Computed values

## SnTe$_{5}$(100) slab (space group P2/m), 11.0 Å thin film
LDA results
electron work function: 5.33 eV

## SrPdSb(100) slab (space group I4$_{1}$md), 11.2 Å thin film
r²SCAN results
electron work function: 3.45 eV

## La$_{2}$AuCu, (110) thin film, film thickness ~8 Å, plane indexed on the ordered lattice
r²SCAN results
electron work function: 2.92 eV

## CrRh(110) slab (space group P4/mmm), 9.2 Å thin film
r2SCAN+rVV10 results
electron work function: 4.60 eV

## Ta$_{2}$W$_{3}$, (001) thin film, t$_{film}$ ≈ 8 Å, surface ∥ parent {100}_cubic, outermost W → Mo
HSE12s results
electron work function: 3.70 eV

## Ni4Zn, (110) film, about 12 Å thick ({210} on the underlying cubic axes), with Pt for the outermost Ni
GGA-PBEsol results
electron work function: 5.09 eV

## Sr$_{2}$RhGa$_{6}$(10$\bar{1}$0) slab (space group P$\bar{3}$m1), 10.4 Å thin film
GGA-PBEsol results
electron work function: 2.78 eV

## Hf$_{3}$PdNi$_{2}$Al$_{3}$(10$\bar{1}$0) slab (space group P$\bar{6}$2m), 18.0 Å thin film
r2SCAN+rVV10 results
electron work function: 4.07 eV

## RuIr$_{2}$NiAl$_{4}$(110) slab (space group P4mm), 10.5 Å thin film
GGA-PBEsol results
electron work function: 4.98 eV

## Sc3ZnGa3Ge2 (space group P-62m), (10-10) surface, 17.6 Å film
LDA results
electron work function: 3.60 eV

## SnGeSe4, Bi substituting for Sn in a sheet, 1 in 4
revTPSS results
electron work function: 5.93 eV

## Ba$_{2}$IrO$_{3}$(001) slab (space group Immm), 13.3 Å thin film
HSE03 results
electron work function: 1.73 eV